First-principles data

clean Si(100)-p(2×2) asymmetric-dimer surface after addition of 8.5 F/nm², one impact of a neutral 25 eV Ar atom, normal-incidence trajectory, lateral offset 0.78 Å from F (1.4 Å above top) and 0.24 Å from Si (0.1 Å below top), T = 0 K / r2SCAN+rVV10 on r2SCAN geometries (remark: not checked against measurements; one trajectory, not a mean) / residual energy change ΔE (relaxed slab and departed species at rest minus unperturbed slab and free projectile): 6.50 eV